Simulation summary

Crystal & Space group & Functional & Result \\
\hline
cubic hafnium oxysulfide (HfOS) & P2$_{1}$3, No. 198 & DFT-r2SCAN & average Hf Bader charge 2.53 e; average O Bader charge -1.33 e; average S Bader charge -1.20 e \\
orthorhombic ZrTi$_{2}$ & Cmcm, No. 63 & DFT-r2SCAN & average Zr Bader charge -0.02 e; average Ti Bader charge 0.01 e \\
MgCo & Fd-3m & DFT-r2SCAN & average Mg Bader charge 1.41 e; average Co Bader charge -1.41 e \\
cubic Mg$_{3}$Ni$_{6}$Si$_{2}$ & Im$\bar{3}$m, No. 229 & DFT-r2SCAN & average Mg Bader charge 1.54 e; average Ni Bader charge -0.75 e; average Si Bader charge -0.06 e \\
L12 DyAl$_{3}$ & - & DFT-r2SCAN & average Dy Bader charge 1.07 e; average Al Bader charge -0.36 e \\
hexagonal Cs$_{3}$Na$_{2}$CuAs$_{2}$ & P6$_{3}$/mmc, No. 194 & r²SCAN+rVV10 & average Cs Bader charge 0.62 e; average Na Bader charge 0.78 e; average Cu Bader charge -0.19 e; average As Bader charge -1.62 e \\
tetragonal RhPt$_{12}$In$_{3}$ & P4/mmm, No. 123 & DFT-r2SCAN & average Rh Bader charge 0.34 e; average Pt Bader charge -0.32 e; average In Bader charge 1.15 e \\
La5In2Si & Pbam & DFT-r2SCAN & average La Bader charge 1.04 e; average In Bader charge -1.63 e; average Si Bader charge -1.96 e \\
monoclinic ErCu(TeO3)2Cl & P21/c & r²SCAN+U & average Er Bader charge 2.30 e; average Cu Bader charge 1.23 e; average Te Bader charge 2.37 e; average Cl Bader charge -0.74 e; average O Bader charge -1.25 e \\
La2YZn2Ga2 & R-3m & DFT-r2SCAN & average La Bader charge 0.76 e; average Y Bader charge 1.63 e; average Zn Bader charge -0.60 e; average Ga Bader charge -0.98 e \\
monoclinic BaGaAl & C2, No. 5 & DFT-r2SCAN & average Ba Bader charge 1.18 e; average Ga Bader charge -1.27 e; average Al Bader charge 0.10 e \\
orthorhombic Al$_{2}$AmSe$_{4}$ & Cccm, No. 66 & r²SCAN+rVV10 & average Al Bader charge 2.23 e; average Am Bader charge 1.44 e; average Se Bader charge -1.47 e \\
tetragonal Y$_{2}$FeRuSi$_{2}$ & P$\bar{4}$m2, No. 115 & DFT-r2SCAN & average Y Bader charge 1.52 e; average Fe Bader charge 0.09 e; average Ru Bader charge -1.05 e; average Si Bader charge -1.04 e \\
La5IrAu2 & Pbam & DFT-r2SCAN & average La Bader charge 1.18 e; average Ir Bader charge -2.09 e; average Au Bader charge -1.89 e \\
TlBi2ScO6 & R3 & DFT-r2SCAN & average Tl Bader charge 1.60 e; average Bi Bader charge 1.92 e; average Sc Bader charge 2.09 e; average O Bader charge -1.25 e \\
trigonal Rb$_{3}$Ag$_{2}$HgF$_{9}$ & P$\bar{3}$m1, No. 164 & DFT-r2SCAN & average Rb Bader charge 0.92 e; average Ag Bader charge 1.21 e; average Hg Bader charge 1.33 e; average F Bader charge -0.72 e \\